Crystal & Symmetry & System & Functional & Remark & Result \\
\hline
monoclinic-phase HfO₂(-111) without adsorbates & - & one impact of a neutral 35 eV Ar atom, incident along the normal, aimed at a point 0.1 Å from the middle of the widest gap between the top atoms, on a line that passes 0.30 Å from O 2.0 Å below the top and 1.78 Å from Hf 1.5 Å below the top, slab at 0 K, at the moment of the greatest force on the projectile & PBEsol on r²SCAN geometries & not checked against measurements; one trajectory, not a mean & P.E. w.r.t. the resting slab and a non-interacting projectile 16.31 eV \\
the reaction Ru(dmpd)* → Ru(CH3C(CH)CHC(CH2)CH3)* + H* on Ru(10-15) & - & dmpd: 2,4-dimethylpentadienyl & harmonic transition-state theory on rev-vdW-DF2 & this method missed its lab check on barriers & base-10 logarithm of the forward reaction rate constant in s⁻¹ at 200 °C 5.2; base-10 logarithm of the forward reaction rate constant in s⁻¹ at 300 °C 6.6; base-10 logarithm of the forward reaction rate constant in s⁻¹ at 400 °C 7.6; log10 of the site-normalized backward rate constant in s⁻¹ at unit coverages, 300 °C 1.5 \\
Ge-substituted beta-Ga₂O₃ (C2/m, Ga-site fraction 2.5%, dopant concentration 9.5×10²⁰ cm⁻³) & - & periodically repeated neutral dopants, site with 4 O neighbors and point symmetry m, r2SCAN lattice constants of the pristine host, no SOC & TASK on r²SCAN geometries & not checked against measurements; another form is close in energy, and other methods may prefer it & Fermi energy EF above the conduction-band minimum (CBM) 0.957 eV \\
dissociation of an isolated RuCl₂(CO)₂ molecule into RuCl(CO)₂ and Cl⁻ upon capture of a free electron & - & - & r²SCAN-D4//ωB97X-D3(BJ) & not checked against measurements & 0 K thermochemical limit for the reaction -0.59 eV \\
Ga/F co-substituted polar orthorhombic Hf₀.₅Zr₀.₅O₂, Ga at 6.25% of the cation sublattice and F at 3.12% of the anion sublattice & - & σ = 0, Hf₁₅Zr₁₅Ga₂O₆₂F₂ SQS (one configuration), monodomain, direction 1 = longest axis, direction 3 = +P defined from the fluorite structure & HSE06 & not checked against measurements & elastic constant C44 84 GPa; elastic constant C55 67 GPa; elastic constant C66 109 GPa \\
TaCl₄ + CH₃Cl abstraction channel of the gas-phase TaCl₅ + CH₃ reaction & - & - & transition-state theory with Eckart tunneling on ωB97M-V//ωB97X-D3(BJ) & not checked against measurements; strong spin-orbit coupling is left out & log10(k∞/k_coll) at 100 °C -9.7; log10(k∞/k_coll) at 200 °C -8.4; log10(k∞/k_coll) at 300 °C -7.5; log10(k∞/k_coll) at 400 °C -6.9 \\
V_Si near the fully strained Si₀.₇₅Ge₀.₂₅/Si(001) heterointerface & - & Si side of interface 1, 7.5 Å in, site bound to 4 Si & TASK & one site in one model; one charge is only metastable; the same calculation in HSE06 missed its lab check & Et − Ev (+2/+1), Si₀.₇₅Ge₀.₂₅ -0.30 eV; Et − Ev (+1/0), Si₀.₇₅Ge₀.₂₅ -0.27 eV \\
the reaction Al(hfac)(CH3)* → Al(CH3)* + hfac* on Al-terminated θ-CuAl2(001) & - & hfac: hexafluoroacetylacetonate & rev-vdW-DF2 & the saddle has no imaginary mode on a rigid slab; the barrier may be too low, as DFT didn't follow the whole path & length of the breaking Al-O bond in the transition state 2.80 angstrom; zero-point energy correction to the forward activation energy 0.00 eV \\
amorphous Ga2O3 & - & O atom (bonded to 3 Ga at 1.81 to 1.99 Å), defect-free, quenched sample 3 & LAK on r²SCAN geometries & such values missed their lab check; a learned potential made the glass & C_Q (e²qQ/h) of ¹⁷O 6.31 MHz \\
decomposition of surface-bound AlHCl to surface-bound AlCl and hydrogen adatom on Rh(111) & - & - & r²SCAN+rVV10//rev-vdW-DF2 & this method puts whole depositions too far uphill; a bond is so stretched that an adsorbate may be little more than its pieces; the slab's lower magnetic state isn't used & reaction energy with each species adsorbed separately -0.05 eV \\
RuAl & Pm-3m & in compression along [111], other stresses relaxed & r2SCAN & past the first instability in r2SCAN & strain perpendicular to both the compression axis and [1-10] at 24% axial shortening 7.5 %; strain perpendicular to both the compression axis and [1-10] at 26% axial shortening 8.3 %; strain perpendicular to both the compression axis and [1-10] at 28% axial shortening 9.1 %; strain perpendicular to both the compression axis and [1-10] at 30% axial shortening 9.9 % \\
SiH₂F₂ adsorbed on RhSi(011) (MnP type, b < a < c setting) with Si termination & - & - & r²SCAN+rVV10//rev-vdW-DF2 & the same calculation in rev-vdW-DF2 missed its lab check; some starts fell apart, so it may be short-lived & chemisorption or physisorption energy (negative if bound) -0.67 eV; formation energy referenced to gas-phase HF, SiH₄ and H₂ -3.28 eV \\
third transition state in the aqueous cleavage of the Si-Ge bond of Si(OSiH3)(GeH3)2-GeH3 (a cluster model of SiGe under its native oxide) by OH⁻ & - & 3 further explicit waters, etchant at 1 mol/L, associative path; at this point: H transfer & ωB97M-V/SMD//B3LYP-D4 & - & charge of the central Si in Knizia's intrinsic atomic orbital scheme 1.12 e; charge of the departing Ge atom in the intrinsic atomic orbital basis -0.12 e \\
NiSi & Pnma & randomly placed Ni atoms on Si sites, 12.0 per 100 lattice sites, or 24% of the Si sites & PBEsol & the lattice partly rebuilt itself on relaxing; a cell changed shape, which a film might not allow & typical dNN(Si–Si) 2.57 angstrom; typical nearest-neighbor distance from Si to Ni 2.28 angstrom; typical dNN(Ni–Ni) 2.46 angstrom \\
NbBr₃ on Si-terminated NbSi₂(10-12) & - & - & rev-vdW-DF2 & this method missed its lab check on binding energies; the surface itself rearranges & harmonic Gibbs free energy of adsorption at 10 Pa and 200 °C -3.10 eV; harmonic Gibbs free energy of adsorption at 10 Pa and 300 °C -2.79 eV; harmonic Gibbs free energy of adsorption at 10 Pa and 400 °C -2.49 eV \\
oxygen interstitial (O_i) in a-In-Ga-Zn-O with In:Ga:Zn = 1:4:1 & - & at a site where it rests at charge 0 as a peroxide ion, with O bonded to Ga at 1.85 Å, and O bonded to Ga at 1.87 Å, Ga at 2.26 Å, Fermi level at the conduction band minimum, against ½O2 & HSE06 (relaxed in HSE06) & a learned potential made the glass; not checked against measurements, and a related check on crystals missed; one site in one model & energy of formation for charge state 0 1.00 eV \\
neutral Li atom interacting with a neutral Te atom in vacuum & - & lowest state identified, spin-unrestricted SCF & scalar-relativistic r²SCAN & - & expectation value of S² at a separation of 0.8 Å 0.76; expectation value of S² at a separation of 0.9 Å 0.76; expectation value of S² at a separation of 1 Å 0.76; expectation value of S² at a separation of 1.1 Å 0.76; expectation value of S² at a separation of 1.2 Å 0.76; expectation value of S² at a separation of 1.3 Å 0.76 \\
neutral Ar atom interacting with a neutral Zr atom in vacuum & - & lowest state found, E(AB) − E(A) − E(B) & scalar-relativistic ωB97M-V & not checked against measurements & interaction energy ΔE_int at 0.6 Å 771.4 eV; interaction energy ΔE_int at 0.7 Å 483.1 eV; interaction energy ΔE_int at 0.8 Å 311.8 eV; interaction energy ΔE_int at 0.9 Å 202.8 eV; interaction energy ΔE_int at 1 Å 133.3 eV; interaction energy ΔE_int at 1.1 Å 89.98 eV \\
α-cristobalite SiO₂(101) with a single-silanol density of 4.9 × 10^14 cm⁻² & - & etch step (*NH)3SiF + H2O(g) → (*NH)2SiF(OH) + *NH2 (H2O breaking the Si-N back bond; NH in place of three of the site's O neighbours), A = 1.63 nm² per surface cell & r²SCAN+rVV10 & this method missed its lab check on barriers & E(TS) − E(adsorbed state) 1.50 eV; transition-state energy relative to the separated reactants 0.77 eV; reverse reaction barrier 0.89 eV \\
dissociation of an isolated RuClBr molecule into RuBr and Cl⁻ upon capture of a free electron & - & - & ωB97M-V//ωB97X-D3(BJ) & not checked against measurements & 0 K thermochemical limit for the reaction 0.14 eV \\
O-deficient monoclinic Hf₀.₇₅Zr₀.₂₅O₂ (P21/c) with 1.56% of O sites vacant and uncompensated & - & no applied stress, one SQS realization with cell contents Hf₂₄Zr₈O₆₃ & r²SCAN+rVV10 & not checked against measurements & isotropic aggregate bulk modulus, (KV + KR)/2 176 GPa; Hill-averaged shear modulus 100 GPa \\
fluorine-passivated Si(100)-2×1 surface with one fluorine atom on each dimer atom & - & etch step (*Si)2(*SiF)SiF + HF(g) → (*Si)(*SiF)SiF2 + *SiH (HF breaking the Si-Si back bond; doped with P; P in place of a subsurface Si, two bonds from the site), 1.18 nm² slab model & r²SCAN+rVV10 & not checked against measurements; a state is metallic, and so sensitive to the k-mesh & adsorption energy of the pre-reaction complex (negative if exothermic) -0.46 eV; energy change on forming the product from the separated reactants at the most favourable site identified -0.82 eV \\
the aqueous equilibrium [Sn(OH)2(H2O)] ⇌ [Sn(OH)3]⁻ + H⁺ & - & - & PBE0-D3(BJ)/SMD//B3LYP-D4 with 12 explicit outer waters & the same calculation in ωB97M-V/SMD missed its lab check; the method's mean absolute error on like measurements is 2.2 log units & acid dissociation constant (pKa) at 25 °C 5.9 \\
decomposition of surface-bound CHNC(CH₃)NC to surface-bound CNC(CH₃)NC and hydrogen adatom on Co(0001) & - & - & rev-vdW-DF2 & - & length of the breaking C-H bond in the transition state 1.39 angstrom; rigid-slab imaginary frequency at the first-order saddle point, given as a positive number 217 1/cm; net Bader charge of the adsorbate at the transition state -0.89 e; zero-point energy correction to the forward activation energy -0.14 eV \\